Simulation summary

Compound  Space group  System  Functional  Remark  Result  observed
KLiBeF4  P6_3, no. 173  -  evGW0  -  theoretical band gap Eg 12.73 eV  -
Na3BiO3  R3m  -  DFT (PBE)  -  cell volume per atom 16.9 Å^3/atom  -
Rb4Th3O8  R-3m  -  DFT (PBE)  -  theoretical direct gap Eg^dir 3.15 eV  -
EuMn4Al8  I4/mmm, no. 139  -  r2SCAN meta-GGA  -  cell volume per atom 16.0 Å^3/atom  -
Sr(BF4)F  P21  -  r2SCAN meta-GGA  -  net magnetization 0.00 Bohr magnetons per atom  -
Mg4Ni2SiO8  I4/mmm, no. 139  -  r2SCAN+U  -  largest atom-resolved magnetic moment 1.65 μB; magnetization 0.00 T; energy by which FM order is favored over the best competing order -116.5 meV per magnetic atom  -
K4PdP2I2  Cmcm, no. 63  -  r2SCAN+rVV10  -  ΔHf -1.04 eV per atom  -
InF3 (indium(III) fluoride)  R-3c, no. 167  -  r2SCAN meta-GGA  -  density ρ 4.82 g cm⁻³; cohesive energy (E_coh) 4.06 eV per atom  density 4.39 g/cm³ (hexagonal, 298 K), cohesive energy 4.31 eV per atom (heats of formation)
V3GaN  I4mm, no. 107  -  r2SCAN meta-GGA  -  density ρ 6.45 g cm⁻³; cohesive energy (E_coh) 4.91 eV per atom; D(EF) 0.554 per eV per atom  -
CaI2 (calcium iodide)  P-3m1, no. 164  -  vdW-DF3-opt2  -  ΔHf -1.66 eV per atom  formation enthalpy -535 kJ/mol (298 K)
Sb4Te3  R-3m, no. 166  -  DFT (PBE)  -  density ρ 6.23 g cm⁻³; energy above the convex hull of competing phases 4 meV atom⁻¹; cohesive energy (E_coh) 2.66 eV per atom; D(EF) 0.032 per eV per atom  -
V3PdC  Pm-3m, no. 221  -  r2SCAN meta-GGA  -  density ρ 7.19 g cm⁻³; energy above the convex hull of competing phases 101 meV atom⁻¹; cohesive energy (E_coh) 5.48 eV per atom; D(EF) 0.57 per eV per atom  -
Li2PdPb  F-43m, no. 216  -  r2SCAN meta-GGA  -  density ρ 8.02 g cm⁻³; energy above the convex hull of competing phases -25 meV atom⁻¹; cohesive energy (E_coh) 2.98 eV per atom; D(EF) 0.33 per eV per atom  -
Na5MnS4  P-42m, no. 111  -  r2SCAN meta-GGA  -  theoretical band gap Eg 0.00 eV  -
ScPd2Si2  I4/mmm, no. 139  (101) facet  r2SCAN meta-GGA  -  specific surface energy 1.58 J m-2  -
Y4N2SeS2  C2/m  -  r2SCAN, on the structure from r2SCAN, of the electrons alone, at long wavelengths  -  n_r2SCAN 2.442; r2SCAN birefringence 0.072  -
Rb4OBr2  I4/mmm, no. 139  -  r2SCAN+rVV10  -  modulus of rigidity 7 GPa; modulus of elasticity 19 GPa  -
Na2CdS2  Ibam, no. 72  -  r2SCAN+rVV10  -  net magnetization 0.00 Bohr magnetons per atom  -
Na2NiIO6  C2, no. 5  -  r2SCAN+U  the magnetic order is undecided  largest atom-resolved magnetic moment 1.04 μB; magnetization 0.10 T; energy by which FM order is favored over the best competing order 0.0 meV per magnetic atom  -
K3TiS4  Pmm2, no. 25  -  r2SCAN+rVV10  -  density ρ 2.25 g cm⁻³; energy above the convex hull of competing phases 30 meV atom⁻¹; cohesive energy (E_coh) 3.96 eV per atom  -
KAgC2O5  P2_1, no. 4  -  r2SCANh  -  net magnetization 0.00 Bohr magnetons per atom  -
ScNi2B2C (scandium nickel borocarbide)  I4/mmm, no. 139  -  r2SCAN meta-GGA  -  modulus of rigidity 77 GPa; modulus of elasticity 207 GPa  -
Be3Cr2F12  R-3, no. 148  -  r2SCAN+U+rVV10  -  theoretical direct gap Eg^dir 3.79 eV  -
Cd2Fe2O5  Ima2, no. 46  -  r2SCAN+rVV10  -  ΔHf -1.49 eV per atom  -